{"formula": "bare Ru(0001) versus amorphous HfO2 with 6.7 OH per nm²", "case": "initial uptake of (cyclopentadienyl)trimethoxohafnium after the inhibitor bis(dimethylamino)dimethylsilane (100 Pa; a layer with a one-molecule gap in each cell wherever it stays), precursor at 10 Pa", "xc": "transition-state theory on rev-vdW-DF2//r2SCAN+rVV10 (no better than guessing on published processes)", "remark": "this method missed its lab check on sticking probabilities; first steps on ideal surfaces, not a film's selectivity; one patch of a glass that a learned potential made; this approach missed its lab check on selectivity; uptake on HfO2 may be too high; uptake on Ru(0001) may be too high", "log10 of the relative uptake rate on Ru(0001) versus HfO2 at 150 °C": -2.2, "log10 of the relative uptake rate on Ru(0001) versus HfO2 at 250 °C": -2.9, "log10 of the relative uptake rate on Ru(0001) versus HfO2 at 350 °C": -2.3}